DFT results

Na3Ag5Se4 [P-43m] | HSE03 (remark: doubtful: it includes the strain energy of another functional's geometry) | E$_{mix}$ (ref. Na$_2$Se and Ag$_2$Se, both Fm$\bar{3}$m) -13.72 meV per atom